Computed values

HgSrO2 in No. 166; AFQMC on cohesion (with the RPA's size correction); atomisation energy per atom calculated with AFQMC 3.78 eV atom⁻¹; correlation share of E_coh 47.3 %
sodium thioarsenate in No. 217; AFQMC on cohesion (with the RPA's size correction); atomisation energy per atom calculated with AFQMC 3.26 eV atom⁻¹; correlation share of E_coh 43 %
Hg2CuBS4 in No. 82; AFQMC on cohesion (with the RPA's size correction); atomisation energy per atom calculated with AFQMC 3.17 eV atom⁻¹; correlation share of E_coh 50 %
HgNb2O6 in C2/m; AFQMC on cohesion (with the RPA's size correction); atomisation energy per atom calculated with AFQMC 5.769 eV atom⁻¹; correlation share of E_coh 45 %
Hg2GeSe4 in No. 82; AFQMC on cohesion (with the RPA's size correction); atomisation energy per atom calculated with AFQMC 2.511 eV atom⁻¹; correlation share of E_coh 59 %
SnSr3S4 in No. 65; AFQMC on cohesion (with the RPA's size correction); atomisation energy per atom calculated with AFQMC 4.53 eV atom⁻¹; correlation share of E_coh 34 %
aluminum phosphate in No. 4; AFQMC on cohesion (with the RPA's size correction); atomisation energy per atom calculated with AFQMC 5.88 eV atom⁻¹; correlation share of E_coh 32 %
SrLi2SiS4 in No. 121; AFQMC on cohesion (with the RPA's size correction); atomisation energy per atom calculated with AFQMC 4.34 eV atom⁻¹; correlation share of E_coh 32 %